We ran SOGGA on the Sr2BiF2(101) surface in I4/mmm, no. 139 (11.6 Å slab) (remark: doubtful) and found that its electronic density of states near the Fermi level (within about 0.2 eV) is 0.118 states/eV per atom. When the Sc2HfPd3Ge3(110) surface in Amm2, no. 38 (7.3 Å slab) is calculated with r2SCAN+SOC, the electronic density of states near the Fermi level (within about 0.2 eV) is 0.560 states/eV per atom. We ran r2SCAN+SOC on the Ti2GeN(11-20) surface in R-3m, no. 166 (6.0 Å slab) and found that its electronic density of states near the Fermi level (within about 0.2 eV) is 0.610 states/eV per atom. We ran HSEsol on the Ta2Ni3(100) surface in P4/nmm, no. 129 (9.4 Å slab) and found that its electronic density of states near the Fermi level (within about 0.2 eV) is 0.541 states/eV per atom. When the MnAgZn(110) surface in P4/nmm, no. 129 (5.9 Å slab) is calculated with hybrid DFT (HSE06), the electronic density of states near the Fermi level (within about 0.2 eV) is 0.238 states/eV per atom. When the Ba5Ag(101) surface in P4/mmm, no. 123 (8.1 Å slab) is calculated with DFT (r2SCAN), the electronic density of states near the Fermi level (within about 0.2 eV) is 1.890 states/eV per atom. When the PdPtSb2(10-10) surface in P-3m1, no. 164 (14.3 Å slab) is calculated with r2SCAN+SOC, the electronic density of states near the Fermi level (within about 0.2 eV) is 0.377 states/eV per atom. We ran hybrid DFT (HSE06) on a (111) film of IrRh3 (about 11 Å thick, with Sb for the outermost Ir) and found that its electronic density of states near the Fermi level (within about 0.2 eV) is 0.847 states/eV per atom. When the WRh5(10-10) surface in P-62m, no. 189 (8.1 Å slab) is calculated with DFT-PBEsol, the electronic density of states near the Fermi level (within about 0.2 eV) is 1.487 states/eV per atom. When the Ga5Al7(100) surface in C2/m, no. 12 (19.7 Å slab) is calculated with OFR2 (remark: doubtful), the electronic density of states near the Fermi level (within about 0.2 eV) is 0.388 states/eV per atom. We ran rev-vdW-DF2 on La3BiSe2 in P-3m1, no. 164 and found that its electronic density of states near the Fermi level (within about 0.2 eV) is 0.527 states/eV per atom. We ran hybrid DFT (HSE06) on Mg3Au2Zn4 in C2/m, no. 12 and found that its electronic density of states near the Fermi level (within about 0.2 eV) is 0.281 states/eV per atom. When Al2B2N3As in Cm, no. 8 is calculated with OFR2, the electronic density of states near the Fermi level (within about 0.2 eV) is 0.124 states/eV per atom. When the Ni3Cu2Ga(100) surface in Cmmm, no. 65 (11.0 Å slab) is calculated with DFT-PBEsol, the electronic density of states near the Fermi level (within about 0.2 eV) is 0.627 states/eV per atom. When a (110) film of WRu2Si (with a thickness of about 8 Å, orientation given in the ordered crystal's own axes) is calculated with DFT (r2SCAN), the electronic density of states near the Fermi level (within about 0.2 eV) is 0.692 states/eV per atom. We ran DFT (LDA) on a (100) film of BaPdInSn2 (ca. 10 Å thick, in the ordered crystal's own setting, outermost In sites occupied by Ga) and found that its electronic density of states near the Fermi level (within about 0.2 eV) is 0.575 states/eV per atom. We ran DFT (LDA) on a (10-10) film of MgYAl (slab thickness of about 9 Å) and found that its electronic density of states near the Fermi level (within about 0.2 eV) is 1.036 states/eV per atom. When the (010) surface of Ba3In2Ge2 in Immm (10.1 Å film) is calculated with hybrid DFT (HSE06), the electronic density of states near the Fermi level (within about 0.2 eV) is 0.569 states/eV per atom. When the ScMnSi(100) surface in P4/nmm, no. 129 (5.6 Å slab) is calculated with hybrid DFT (HSE06), the electronic density of states near the Fermi level (within about 0.2 eV) is 0.326 states/eV per atom, the spin polarisation near the Fermi level is -23.02 % and the highest spin moment of any atom is 3.692 Bohr magnetons. We ran DFT (r2SCAN) on the HfTiPdCu(110) surface in P4mm, no. 99 (9.1 Å slab) and found that its electronic density of states near the Fermi level (within about 0.2 eV) is 0.690 states/eV per atom. When Co2ZnSn4 in R-3m, no. 166 is calculated with hybrid DFT (HSE06), the electronic density of states near the Fermi level (within about 0.2 eV) is 0.348 states/eV per atom. We ran DFT-PBEsol on the (010) surface of TiV2C2 in Immm (4.0 Å film) and found that its electronic density of states near the Fermi level (within about 0.2 eV) is 0.831 states/eV per atom. When the BaSr2Fe2O6(101) surface in I4/mmm, no. 139 (11.3 Å slab) is calculated with DFT (LDA) (remark: not the ground state), the electronic density of states near the Fermi level (within about 0.2 eV) is 0.442 states/eV per atom, the spin polarisation near the Fermi level is -54.26 % and the highest spin moment of any atom is 3.698 Bohr magnetons. We ran DFT-PBEsol on the La2ZnRhO6(010) surface in P2_1/c, no. 14 (11.3 Å slab) and found that its electronic density of states near the Fermi level (within about 0.2 eV) is 0.537 states/eV per atom, its spin polarisation near the Fermi level is -60.57 % and its highest spin moment of any atom is 0.547 Bohr magnetons. We ran DFT-PBEsol on the Ru2RhAl3(110) surface in P4/mmm, no. 123 (4.2 Å slab) and found that its electronic density of states near the Fermi level (within about 0.2 eV) is 1.213 states/eV per atom. We ran DFT (r2SCAN) on the Ti3MoC4(11-20) surface in R-3m, no. 166 (6.1 Å slab) and found that its electronic density of states near the Fermi level (within about 0.2 eV) is 0.416 states/eV per atom. When the CuGaAl(100) surface in P4/nmm, no. 129 (22.4 Å slab) is calculated with DFT (r2SCAN), the electronic density of states near the Fermi level (within about 0.2 eV) is 0.322 states/eV per atom. When the Ti4Co3(0001) surface in P6_3/m, no. 176 (8.4 Å slab) is calculated with vdW-DF-cx, the electronic density of states near the Fermi level (within about 0.2 eV) is 1.101 states/eV per atom. We ran DFT-PBEsol on the MoRu(100) surface in C2, no. 5 (7.0 Å slab) and found that its electronic density of states near the Fermi level (within about 0.2 eV) is 1.082 states/eV per atom. We ran TM on NbMoS2Se2 in Cm, no. 8 and found that its electronic density of states near the Fermi level (within about 0.2 eV) is 0.551 states/eV per atom. We ran DFT-PBEsol on the Sc3CoIn2(110) surface in P4/mmm, no. 123 (6.7 Å slab) and found that its electronic density of states near the Fermi level (within about 0.2 eV) is 1.054 states/eV per atom and its highest spin moment of any atom is 0.000 Bohr magnetons. When the CaPtAl(010) surface in Pbcm, no. 57 (15.1 Å slab) is calculated with r2SCAN+SOC, the electronic density of states near the Fermi level (within about 0.2 eV) is 0.348 states/eV per atom.